## H/Au(100) with 0.7 H atoms nm⁻² adsorbed on the originally clean surface, lateral cell area of 1.34 nm²
r2SCAN+rVV10 results
remark: from a provisional projection
average back-bond ICOHP to Au before surface modification (bonds that stay intact, surface Au that receives 1 added H): -0.71 eV
avg. ICOHP (Au–Au back bonds, intact), after modification, surface Au bound to 1 added H: -0.62 eV